Computed values

| Formula | Symmetry | Case | Method | Remark | Result |
|---|---|---|---|---|---|
| amorphous gallium-zinc oxide (1:5 Ga:Zn) | - | O atom (bonded to 4 Zn at 1.92 to 2.03 Å), defect-free quenched configuration #7 | r²SCAN with semicore states | such values missed their lab check; a learned potential made the glass | nuclear quadrupole coupling constant C_Q of ¹⁷O -2.19 MHz |
| the reaction Mo(N(CH3)2)4* → Mo(CH3NCH2)(N(CH3)2)3* + H* on Si-terminated Mo5Si3(110) | - | - | RPBE//rev-vdW-DF2 | this method puts whole depositions too far uphill | ΔrE for separately adsorbed species 0.35 eV |
| Al(CH₃)ClI on the θ-CuAl₂(101) surface terminated by Al and Cu | - | - | rev-vdW-DF2 | - | length of the Al–Cl bond in the adsorbed state 2.43 angstrom; length of the Al–I bond in the adsorbed state 2.72 angstrom |
| ZrSi₂ | Cmcm | vacancy-mediated migration of cobalt, on Zr's site, paired with a Zr vacancy, axes c < a < b, rich limits from the pure elements or spontaneous vacancy formation, competing phases ignored | PBEsol on r²SCAN geometries | the same calculation in r2SCAN missed its lab check; diffusion in real samples may be far faster | activation energy of diffusion with equilibrium vacancies, Zr-rich 6.64 eV; activation energy of diffusion with equilibrium vacancies, Si-rich 4.36 eV |
| wurtzite-type ZnS with cadmium substituted on 4.17% of the cation sites | - | σ = 0, single SQS configuration, Zn₄₆Cd₂S₄₈ | r²SCAN+rVV10 | not checked against measurements | vL along c at constant D 6.01 km s⁻¹ |
| HfZrO4 | Cmmm | Ca on Hf's site | HSE06 | a further charge may be stable | highest stable charge state 1 e; lowest stable charge state -2 e |
| polar o-phase (Pca21) Hf₀.₅Zr₀.₅O₂ (001) film with 6 layers of metal ions and vacuum on both sides | - | polar axis ∥ c, Hf–Zr alternating planes, 1×2 cell, 2(OH⁻ on +P face + H⁺ on −P face), 1 Mg on Hf and 1 V_O per 53 Å² cell, dopants at the −P surface, in its outermost cation layer | r²SCAN on r²SCAN+rVV10 geometries | not checked against measurements; includes a lasting rearrangement of the host; sensitive to the arrangement of H | doping-induced change in the vacuum level difference (positive polar surface minus negative polar surface) 0.04 eV |
| Ge-I | - | bismuth–boron complex (Bi(Ge)–B(Ge)), at the measured lattice, charge 0, atom: Ge with 3 Ge at 2.44 to 2.45 Å and 1 Bi at 2.70 Å, 2.7 Å from the defect | HSE06 ΔSCF on r²SCAN geometries | such values missed their lab check; one k-point can split like atoms by about 0.3 eV | Ge 2p binding energy shift with respect to the pristine bulk 0.12 eV |